Computed values

With r2SCAN+rVV10, we obtain for the (100) surface of InGa4As5 (I-4m2) (4.1 Å film) an E_vac − E_VBM of 5.27 eV.